First-principles data

Calculations on CuZnPS$_4$ in No. 82 with r2SCAN yield a r2SCAN-calculated ε$_{inf}$ of 5.99. With r2SCAN, we obtain for LiC$_2$O$_2$ in No. 12 a r2SCAN-calculated ε$_{inf}$ of 2.77. With r2SCAN, we obtain for HgIn2Se4 in I-4 a r2SCAN-calculated ε$_{inf}$ of 7.53. Calculations on NaSrLaBr$_6$ in No. 143 with r2SCAN yield a r2SCAN-calculated ε$_{inf}$ of 3.70. With r2SCAN, we obtain for Rb$_2$CaBiI in No. 129 a r2SCAN-calculated ε$_{inf}$ of 4.28. Calculations on PbCuScS$_3$ in No. 63 with r2SCAN yield a r2SCAN-calculated ε$_{inf}$ of 10.13. With r2SCAN, we obtain for CaAl2SiO6 in P21/c a r2SCAN-calculated ε$_{inf}$ of 2.98. With r2SCAN, we obtain for barium hydride chloride (BaHCl) in No. 129 a r2SCAN-calculated ε$_{inf}$ of 3.47. With r2SCAN, we obtain for CsPb$_2$Ta$_3$O$_{10}$ in No. 38 a r2SCAN-calculated ε$_{inf}$ of 4.62. Calculations on Cu4TiTe4 in I-42m with r2SCAN yield a r2SCAN-calculated ε$_{inf}$ of 11.87. With r2SCAN, we obtain for Na$_2$LiGa$_3$I$_{12}$ in No. 82 a r2SCAN-calculated ε$_{inf}$ of 3.45. Calculations on Cs2BrCl5 in R-3m with r2SCAN yield a r2SCAN-calculated ε$_{inf}$ of 3.31.